Calculated properties

CuInGa<sub>3</sub> (#11), (100)-oriented surface, d<sub>slab</sub> = 11.9 Å; HSE06 hybrid DFT; electron work function 4.23 eV
In<sub>5</sub>GaTeSe<sub>5</sub>, neutral In vacancy (V<sub>In</sub>) (site 3 of 5) in a sheet, 36 atoms/cell; BEEF-vdW (remark: doubtful); electron work function 5.70 eV